rhombohedral titanium selenide Ti2Se3 (space group R-3c), -0.5% (0001) biaxial strain
functional: HSE06
mean atomic volume: 20.7 Å³ per atom

hexagonal lanthanum palladium aluminum silicide La3PdAl3Si2 (space group P-62m)
functional: PBEsol
remark: without LO-TO splitting
highest optical phonon frequency at Γ: 289 cm⁻¹

rhombohedral TaMo6 intermetallic (space group R-3m), -2% (0001) biaxial strain
functional: PBEsol
remark: without LO-TO splitting
highest optical phonon frequency at Γ: 245 cm⁻¹

Pd
functional: SCAN
density of states within about 0.2 eV of the Fermi energy: 2.126 states/eV per atom
average Fermi velocity: 2.996 10⁵ m/s

monoclinic SnTeS4 (space group P2/m)
functional: r²SCAN+rVV10
remark: without LO-TO splitting
highest optical phonon frequency at Γ: 329 cm⁻¹

trigonal RhPt2Sn2 intermetallic (space group P-3m1), keeping the RhPt2Ga2 lattice
functional: r2SCAN
remark: without LO-TO splitting
highest optical phonon frequency at Γ: 269 cm⁻¹

cubic ordered Mg0.25Zn0.75Se (space group P-43m)
functional: HSE06
calculated bandgap energy: 2.65 eV

NaScAg2Cl6 (space group R3)
functional: AM05
enthalpy of formation: -1.52 eV atom⁻¹

rhombohedral Zn3La3Si2Ge (space group R32)
functional: r²SCAN+SOC
calculated bandgap energy: 0.00 eV

V2CIn (space group P63/mmc)
functional: HSE06
mean atomic volume: 13.0 Å³ per atom

orthorhombic Ti6Nb3Ni2Pd intermetallic (space group Cmmm)
functional: PBEsol
remark: doubtful: it relaxed to a cell whose proportions differ from the given one's by over 8%
longitudinal acoustic velocity (polycrystalline average): 5.584 km/s
transverse wave speed c_T in a polycrystalline solid: 2.644 km/s
Debye temperature derived from elastic moduli: 357.0 K

LiCu3 (space group Pmm2)
functional: AM05
enthalpy of formation: 0.01 eV atom⁻¹